First-principles data

At the DFT (PBEsol) level, CrN₄Nb₃ in C2/m (remark: not the ground state) shows a cell volume per atom of 10.0 Å^3/atom.
According to r2SCAN+rVV10, MoS₄Sn in P3m1 has a N(E) within ~0.2 eV of E_F of 0.223 states/eV per atom.